At the HSE06 level, Fe2Sr3O4F2 (space group I4/mmm) shows a net moment of 0.73 μB per atom. At the PBEsol level, Al2InP2Sb (space group Cm) shows an energy of formation of -0.30 eV per atom. According to PBEsol, Sn2MgSrSe4 (space group Cmmm) has a shear modulus (Hill average) of 26.45 GPa, a Young's modulus (Hill average) of 68.36 GPa, a Poisson's ratio (Hill average) of 0.292, a longitudinal speed of sound in a polycrystal of 4.093 km/s, a transverse speed of sound in a polycrystal of 2.218 km/s and an elastic Debye temperature of 249.8 K. At the r²SCAN+rVV10 level, Ta3Co4Ge2Si2 (space group Immm) (on the lattice of Zr3Co4Ge2Si2) shows a calculated band gap of 0.00 eV. According to rVV10, SnNbHf2S8 (space group P2/m) ([001] axis strained uniaxially by +1%) has a volume of 22.5 Å³ per atom. According to GLLB-SC, Mg2PbSe2Te (space group Immm) (under uniaxial strain of +2.25% in the [001] direction, other dimensions fixed) has a calculated smallest direct gap of 1.980 eV. At the EAM (force field) level, gamma′-trinickel aluminide (space group Pm-3m) ((001) biaxial strain, ε = -2%) shows an energy relative to the unstrained cell of 4.627 meV/atom and a mean in-plane stress, positive in tension of -3.174 GPa. At the PET-OMat-S (machine-learned potential) level, InCuPtHf (space group P4222) shows an energy of formation of -0.46 eV per atom.